DFT results

Q: What does r2SCAN give for the (110) surface of Y3AgZn2 in P4/mmm (5.0 Å film)?
A: The surface energy γ is 1.17 J/m2.

Task: estimate the HSE06 result for the (110) surface of MoNiCu2 in P4mm (9.1 Å film) (remark: doubtful: it includes the strain energy of another functional's geometry).
Answer: surface energy γ 2.15 J/m2

Task: estimate the LDA result for the (10-10) surface of hexagonal Sc3ZnAl3Ge2 in No. 189 (11.7 Å thick layer) (remark: doubtful: it includes the strain energy of another functional's geometry).
Answer: surface energy γ 1.39 J/m2

Q: What does HSE12 give for the (010) surface of orthorhombic Y2IrSi in No. 38 (6.2 Å thick layer) (remark: doubtful: it includes the strain energy of another functional's geometry)?
A: The surface energy γ is 1.40 J/m2.

Q: What does vdW-DF2 give for the (10-10) surface of YCuZn in P-62m (6.1 Å film) (remark: doubtful: it includes the strain energy of another functional's geometry)?
A: The surface energy γ is 1.11 J/m2.

Task: estimate the PET-OMat-S (machine-learned potential) result for the (010) surface of orthorhombic Ti2NbMo3 in No. 38 (4.4 Å thick layer).
Answer: surface energy γ 2.19 J/m2

Task: estimate the PET-OMat-S (machine-learned potential) result for the (100) surface of monoclinic Mn3Zn2Ga2 in No. 12 (4.5 Å thick layer).
Answer: surface energy γ 1.19 J/m2

Q: What does WC give for the (001) surface of tetragonal WPt8 in No. 139 (3.9 Å thick layer) (remark: doubtful: it includes the strain energy of another functional's geometry)?
A: The surface energy γ is 2.56 J/m2.